DFT results

Q: What does PBEsol give for a neutral Sr vacancy (14-fold site) in Sr3Mg4Au4 in Immm, #71 (33-atom supercell)?
A: The density of states N(E) averaged over approximately EF ± 0.4 eV is 0.459 states/eV per atom.

Task: estimate the r2SCAN result for Sc2TeSe in P-6m2, #187.
Answer: density of states N(E) averaged over approximately EF ± 0.4 eV 0.712 states/eV per atom

Q: What does r2SCAN give for a (100)-oriented Ni4Au2Sn7 surface in C2/m, #12 (slab thickness = 13.2 Å)?
A: The nearest-neighbor distance averaged over all atoms is 2.604 Å, the geometric slab thickness excluding atomic radii is 11.42 Å and the minimum atomic pair distance r_min is 2.523 Å.

Task: estimate the r2SCAN-L result for SrPbAl2O6 in Fm-3m.
Answer: cell volume per atom 10.9 A^3/atom

Task: estimate the HSE06 result for delta-Al3Ni2 in P-3m1.
Answer: cell volume per atom 13.5 A^3/atom

Q: What does SOGGA give for a neutral Sb vacancy (site 5 of 8) in InGa3Sb4 in R3m, #160 (48-atom supercell)?
A: The calculated gap between the highest occupied and lowest unoccupied levels is 0.000 eV.

Task: estimate the r2SCAN result for Au substituting for Ir in MnIrPtGa in I-4m2 (1 in 8).
Answer: ΔE_sub 0.84 eV

Task: estimate the MACE-MPA-0 (machine-learned potential) result for ScHfRhCo in F-43m, #216.
Answer: arithmetic mean of the Voigt and Reuss shear moduli 50.11 GPa, E_Hill 135.0 GPa, C11 214.0 GPa, C12 113.6 GPa, C44 50.05 GPa and isotropic Poisson ratio (VRH) 0.347

Q: What does AM05 give for a (110)-oriented Pt3Au surface in Pmmm, #47 (slab thickness = 9.1 Å)?
A: The calculated band gap is 0.00 eV.

Task: estimate the LDA result for Ni3O8 in R-3, #148 (remark: not the ground state).
Answer: density of states N(E) averaged over approximately EF ± 0.4 eV 0.526 states/eV per atom, electron spin polarization in an energy window around EF 9.04 % and largest local magnetic moment (spin contribution) 0.822 Bohr magnetons

Task: estimate the LAK result for a neutral Cd self-interstitial in MgCdS2 in Pmc21, #26 (pure-element reservoirs, 32-atom supercell) (remark: doubtful: it includes the strain energy of another functional's geometry).
Answer: defect formation enthalpy ΔHf 3.27 eV

Q: What does LDA give for a 2D sheet of ScHCl in R-3m, #166 (thickness 1 layer)?
A: The density of states N(E) averaged over approximately EF ± 0.2 eV is 0.211 states/eV per atom.

Q: What does HSE06 give for the (10-10) surface of AuBi2Sb in R-3m (11.2 Å film)?
A: The calculated band gap is 0.00 eV.

Task: estimate the PBEsol+U result for Zn2PbMnO6 in R3, #146 (remark: doubtful).
Answer: hole conductivity effective mass (directional harmonic mean) 3.150 m₀

Q: What does HSE06 give for the (110) surface of MgAuSb in F-43m (13.7 Å film) (remark: doubtful: it includes the strain energy of another functional's geometry)?
A: The E_surf is 0.65 J/m^2.

Task: estimate the HISS result for a (100)-oriented BeZnS2 surface in Pna21, #33 (slab thickness = 15.5 Å).
Answer: electron affinity 2.41 eV